First-principles data

crystal  symmetry  theory  result
Ti3AsN  Cmcm, No. 63  r2SCAN  electrons per atom (filled shells, Ti 3d) 2.8; band centre from the Fermi level (filled shells, Ti 3d) -2.36 eV; electrons per atom (filled shells, As 4s) 1.5; band centre from the Fermi level (filled shells, As 4s) -12.41 eV; electrons per atom (filled shells, As 4p) 3.8; band centre from the Fermi level (filled shells, As 4p) -4.49 eV
intermetallic Nb4CoGa  P4/mcc, No. 124  r2SCAN  electrons per atom (filled shells, Nb 4d) 4.2; band centre from the Fermi level (filled shells, Nb 4d) -1.96 eV; electrons per atom (filled shells, Co 3d) 7.8; band centre from the Fermi level (filled shells, Co 3d) -2.20 eV; electrons per atom (filled shells, Ga 4s) 1.0; band centre from the Fermi level (filled shells, Ga 4s) -7.06 eV
europium cadmium antimonide (EuCd2Sb2)  P-3m1, No. 164  r2SCAN+rVV10  electrons per atom (filled shells, Eu 5d) 1.6; electrons per atom (filled shells, Eu 4f) 6.9; band centre from the Fermi level (filled shells, Eu 4f) -0.43 eV; electrons per atom (filled shells, Cd 4d) 10; band centre from the Fermi level (filled shells, Cd 4d) -9.76 eV; electrons per atom (filled shells, Sb 5s) 1.6
intermetallic Ca3AuIn3Sn2  P-62m, No. 189  r2SCAN  electrons per atom (filled shells, Au 5d) 9.6; band centre from the Fermi level (filled shells, Au 5d) -4.99 eV; electrons per atom (filled shells, In 5s) 1.3; band centre from the Fermi level (filled shells, In 5s) -5.74 eV; electrons per atom (filled shells, In 5p) 2.4; band centre from the Fermi level (filled shells, In 5p) -3.10 eV
intermetallic Sr4Au3In  Pmm2, No. 25  r2SCAN  electrons per atom (filled shells, Au 5d) 9.8; band centre from the Fermi level (filled shells, Au 5d) -4.66 eV; electrons per atom (filled shells, In 5s) 1.7; band centre from the Fermi level (filled shells, In 5s) -5.34 eV; electrons per atom (filled shells, In 5p) 3.0; band centre from the Fermi level (filled shells, In 5p) -1.46 eV
intermetallic HfAu6Zn6  P6/mmm, No. 191  r2SCAN  electrons per atom (filled shells, Hf 5d) 3.3; band centre from the Fermi level (filled shells, Hf 5d) -3.10 eV; electrons per atom (filled shells, Au 5d) 9.7; band centre from the Fermi level (filled shells, Au 5d) -5.16 eV; electrons per atom (filled shells, Zn 3d) 10; band centre from the Fermi level (filled shells, Zn 3d) -7.99 eV
barium lanthanum silver sulfide (BaLaAgS3)  Pnma, No. 62  r2SCAN+rVV10  electrons per atom (filled shells, Ag 4d) 9.8; band centre from the valence band top (filled shells, Ag 4d) -3.74 eV; electrons per atom (filled shells, Ba 5p) 6.0; band centre from the valence band top (filled shells, Ba 5p) -12.44 eV; electrons per atom (filled shells, La 5d) 1.7; electrons per atom (filled shells, La 4f) 0.2
Co3Se4O10Cl2  C2/m, No. 12  r2SCAN+U  electrons per atom (filled shells, Co 3d) 7.2; band centre from the valence band top (filled shells, Co 3d) -2.55 eV; electrons per atom (filled shells, Se 4p) 2.1; band centre from the valence band top (filled shells, Se 4p) -5.19 eV; electrons per atom (filled shells, Cl 3p) 5.6; band centre from the valence band top (filled shells, Cl 3p) -2.23 eV
sulphohalite (Na6(SO4)2ClF)  -  r2SCAN  electrons per atom (filled shells, S 3p) 1.2; band centre from the valence band top (filled shells, S 3p) -5.78 eV; electrons per atom (filled shells, Cl 3p) 5.8; band centre from the valence band top (filled shells, Cl 3p) -1.56 eV; electrons per atom (filled shells, O 2p) 5.0; band centre from the valence band top (filled shells, O 2p) -2.44 eV
Ba2Sr9Ca  P4/mmm  r2SCAN  electrons per atom (filled shells, Ba 5p) 6.0; band centre from the Fermi level (filled shells, Ba 5p) -14.76 eV
intermetallic Ag7Au5  C2/m, No. 12  r2SCAN  electrons per atom (filled shells, Ag 4d) 9.9; band centre from the Fermi level (filled shells, Ag 4d) -4.66 eV; electrons per atom (filled shells, Au 5d) 9.8; band centre from the Fermi level (filled shells, Au 5d) -4.29 eV
yttrium iridium gallium silicide (Y2Ir3GaSi4)  P-4m2, No. 115  r2SCAN  electrons per atom (filled shells, Y 4d) 2.1; band centre from the Fermi level (filled shells, Y 4d) -2.86 eV; electrons per atom (filled shells, Ir 5d) 8.2; band centre from the Fermi level (filled shells, Ir 5d) -3.37 eV; electrons per atom (filled shells, Ga 4s) 1.0; band centre from the Fermi level (filled shells, Ga 4s) -8.12 eV